1. 2H-tungsten(IV) sulfide, N$_\text{S}$-N$_\text{S}$, 2H polytype, at the measured lattice, charge 0, Cs symmetry: PBEsol N–W separation averaged over 3 neighbouring W atoms around the defect's other N atom 2.010 Å, mean separation of one of the defect's two nitrogen atoms from 3 neighbouring tungsten atoms 2.010 Å